Within r²SCAN, monoclinic Y$_6$As$_3$PS$_2$ (C2/m, No. 12) is found to have a volume-normalised absorption cross-section of a small spherical particle in water over 400–700 nm of 9.3 μm²/μm³ and a volume-normalised absorption cross-section of a small spherical particle in water over 700–1350 nm of 19 μm²/μm³.
Within r²SCAN, SrMg9Ag2 (I41/amd) is found to have a volume-normalised absorption cross-section of a small spherical particle in water over 400–700 nm of 13 μm²/μm³ and a volume-normalised absorption cross-section of a small spherical particle in water over 700–1350 nm of 2.8 μm²/μm³.
SrMg2ZnSi (I4mm) was studied in r²SCAN, where its volume-normalised absorption cross-section of a small spherical particle in water over 400–700 nm equals 17 μm²/μm³ and its volume-normalised absorption cross-section of a small spherical particle in water over 700–1350 nm equals 5.9 μm²/μm³.
Within r²SCAN, Sr4Mg3Al (P4/mmm) is found to have a volume-normalised absorption cross-section of a small spherical particle in water over 400–700 nm of 34 μm²/μm³ and a volume-normalised absorption cross-section of a small spherical particle in water over 700–1350 nm of 8.8 μm²/μm³.
Within r²SCAN, rhombohedral BaPdPtAl (R3m, No. 160) is found to have a volume-normalised absorption cross-section of a small spherical particle in water over 400–700 nm of 24 μm²/μm³ and a volume-normalised absorption cross-section of a small spherical particle in water over 700–1350 nm of 5.5 μm²/μm³.
CaPt4B (P6/mmm) was studied in r²SCAN, where its volume-normalised absorption cross-section of a small spherical particle in water over 400–700 nm equals 16 μm²/μm³ and its volume-normalised absorption cross-section of a small spherical particle in water over 700–1350 nm equals 5.0 μm²/μm³.
Within r²SCAN, tetragonal NiRh$_3$Pt$_4$ (I4/mmm, No. 139) is found to have a volume-normalised absorption cross-section of a small spherical particle in water over 400–700 nm of 9.3 μm²/μm³ and a volume-normalised absorption cross-section of a small spherical particle in water over 700–1350 nm of 2.1 μm²/μm³.
tetragonal BaLa$_2$Ta$_2$N$_6$ (I4/mmm, No. 139) was studied in r²SCAN, where its volume-normalised absorption cross-section of a small spherical particle in water over 400–700 nm equals 5.0 μm²/μm³ and its volume-normalised absorption cross-section of a small spherical particle in water over 700–1350 nm equals 2.0 μm²/μm³.
monoclinic La$_8$Al$_2$Si (C2/m, No. 12) was studied in r²SCAN, where its volume-normalised absorption cross-section of a small spherical particle in water over 400–700 nm equals 15 μm²/μm³ and its volume-normalised absorption cross-section of a small spherical particle in water over 700–1350 nm equals 4.1 μm²/μm³.
Within r2SCAN+rVV10, tetragonal Ga$_2$GeTe$_4$ (I$\bar{4}$2m, No. 121) is found to have a volume-normalised absorption cross-section of a small spherical particle in water over 400–700 nm of 7.1 μm²/μm³ and a volume-normalised absorption cross-section of a small spherical particle in water over 700–1350 nm of 3.0 μm²/μm³.
Within r²SCAN, orthorhombic Y$_2$IrPtAl$_4$ (Amm2, No. 38) is found to have a volume-normalised absorption cross-section of a small spherical particle in water over 400–700 nm of 18 μm²/μm³ and a volume-normalised absorption cross-section of a small spherical particle in water over 700–1350 nm of 5.9 μm²/μm³.
tetragonal WRhPt$_2$ (I$\bar{4}$m2, No. 119) was studied in r²SCAN, where its volume-normalised absorption cross-section of a small spherical particle in water over 400–700 nm equals 6.1 μm²/μm³ and its volume-normalised absorption cross-section of a small spherical particle in water over 700–1350 nm equals 3.4 μm²/μm³.
Sc3AuN (No. 167) was studied in r²SCAN, where its volume-normalised absorption cross-section of a small spherical particle in water over 400–700 nm equals 16 μm²/μm³ and its volume-normalised absorption cross-section of a small spherical particle in water over 700–1350 nm equals 7.7 μm²/μm³.
Within r²SCAN, orthorhombic Y$_3$RhPt$_2$Ga$_2$Sn (Amm2, No. 38) is found to have a volume-normalised absorption cross-section of a small spherical particle in water over 400–700 nm of 13 μm²/μm³ and a volume-normalised absorption cross-section of a small spherical particle in water over 700–1350 nm of 7.5 μm²/μm³.
orthorhombic Mg$_8$AuZn$_2$ (Immm, No. 71) was studied in r²SCAN, where its volume-normalised absorption cross-section of a small spherical particle in water over 400–700 nm equals 8.1 μm²/μm³ and its volume-normalised absorption cross-section of a small spherical particle in water over 700–1350 nm equals 3.6 μm²/μm³.
Within r²SCAN, monoclinic Ba$_3$Pd$_4$Ge$_2$ (C2/m, No. 12) is found to have a volume-normalised absorption cross-section of a small spherical particle in water over 400–700 nm of 24 μm²/μm³ and a volume-normalised absorption cross-section of a small spherical particle in water over 700–1350 nm of 6.2 μm²/μm³.
orthorhombic RhCuZn$_6$ (Pmm2, No. 25) was studied in r²SCAN, where its volume-normalised absorption cross-section of a small spherical particle in water over 400–700 nm equals 17 μm²/μm³ and its volume-normalised absorption cross-section of a small spherical particle in water over 700–1350 nm equals 3.7 μm²/μm³.
trigonal CuInS$_2$ (P3m1, No. 156) was studied in r²SCAN, where its volume-normalised absorption cross-section of a small spherical particle in water over 400–700 nm equals 7.5 μm²/μm³ and its volume-normalised absorption cross-section of a small spherical particle in water over 700–1350 nm equals 1.9 μm²/μm³.
Within r²SCAN, orthorhombic La$_2$Au$_3$Sn (Pmm2, No. 25) is found to have a volume-normalised absorption cross-section of a small spherical particle in water over 400–700 nm of 21 μm²/μm³ and a volume-normalised absorption cross-section of a small spherical particle in water over 700–1350 nm of 7.2 μm²/μm³.
orthorhombic TaWMo$_2$ (Immm, No. 71) was studied in r²SCAN, where its volume-normalised absorption cross-section of a small spherical particle in water over 400–700 nm equals 10 μm²/μm³ and its volume-normalised absorption cross-section of a small spherical particle in water over 700–1350 nm equals 4.0 μm²/μm³.
Sc2Pd2Ga (C2/c) was studied in r²SCAN, where its volume-normalised absorption cross-section of a small spherical particle in water over 400–700 nm equals 20 μm²/μm³ and its volume-normalised absorption cross-section of a small spherical particle in water over 700–1350 nm equals 5.3 μm²/μm³.
Within r²SCAN, tetragonal PdIn$_2$ (I4/mcm, No. 140) is found to have a volume-normalised absorption cross-section of a small spherical particle in water over 400–700 nm of 17 μm²/μm³ and a volume-normalised absorption cross-section of a small spherical particle in water over 700–1350 nm of 2.9 μm²/μm³.
La2PtGa2 (C2/m) was studied in r²SCAN, where its volume-normalised absorption cross-section of a small spherical particle in water over 400–700 nm equals 23 μm²/μm³ and its volume-normalised absorption cross-section of a small spherical particle in water over 700–1350 nm equals 5.8 μm²/μm³.
orthorhombic Ca$_2$Pt$_4$Al$_3$ (Cmce, No. 64) was studied in r²SCAN, where its volume-normalised absorption cross-section of a small spherical particle in water over 400–700 nm equals 23 μm²/μm³ and its volume-normalised absorption cross-section of a small spherical particle in water over 700–1350 nm equals 4.7 μm²/μm³.